Computed values

Calculations on an In atom (neighbours O at 2.08, 2.09, 2.15, 2.17, 2.18 and 2.41 Å; nearest metal Zn at 2.99 Å) in amorphous InGaZnO4 (cooled at 3 K/ps) (defect-free, quenched sample 7) with r2SCAN ΔSCF (remark: not checked against measurements; a learned potential made the glass) yield a core-electron binding energy shift ΔCEBE of In 3d from the In mean in the defect-free film of -0.39 eV.